{"compound": "the reaction HI* + O* → OH* + I* on Ru(0001)", "method": "rev-vdW-DF2", "remark": "not checked against measurements", "ΔE of reaction with adsorbates at infinite separation [eV]": -1.69}